Compound; Space group; System; Functional; Remark; Result; lab value
ZnO; F-43m; ε = +2.4% along [001], all other strain components zero; QSGW; -; calculated smallest direct gap 3.752 eV; unstrained ZnO (zinc blende, F-43m): band gap = 3.27 eV
AuCuZn4; C2/m; -; DFT-LDA; -; density of states within about 0.2 eV of the Fermi level 0.236 states/eV per atom; -
Mo2B3; Imm2; -; HSE; -; density of states within about 0.2 eV of the Fermi level 0.265 states/eV per atom; -
BeO; Pm-3n; at 5 gigapascals; Tersoff (force field); without LO-TO splitting; highest zone-center phonon frequency 1274 cm⁻¹; BeO (bromellite, P63mc) at ambient pressure: highest zone-centre phonon = 1097 cm⁻¹ (Raman)
fluorite-type PtAl2; Fm-3m; -; r²SCAN; -; calculated band gap 0.00 eV; band gap = 0 eV (a metal, no gap)
Rb2PdF3Br; Amm2; -; SevenNet-l3i5 (machine-learned potential); -; "shear modulus (Hill average) 7.46 GPa; Young's modulus (Hill average) 19.28 GPa; Poisson's ratio (Hill average) 0.293; longitudinal speed of sound in a polycrystal 2.515 km/s; transverse speed of sound in a polycrystal 1.362 km/s; elastic Debye temperature 155.9 K"; -
Lu3InO4F4; P1; -; HSE; doubtful: it includes the strain energy of another functional's geometry; energy of mixing from InOF and LuOF in the P21/c structure 12.11 meV/atom; -
ordered MoAs0.5P0.5; Pmc21; -; HSE; -; calculated band gap 0.00 eV; -